Simulation summary

[r²SCAN] full-Heusler Pd₂YSb: volume per atom = 19.4 Å³/atom
[WC] Cs4Li2PBi [Amm2]: m_e* = 0.17 m_e
[GGA-PBEsol] Hf₅PbC₃Ge₃ [P3m1, No. 156]: calculated electronic band gap = 0.00 eV
[HSE] GeSi5 [P2/c]: calculated electronic band gap = 1.08 eV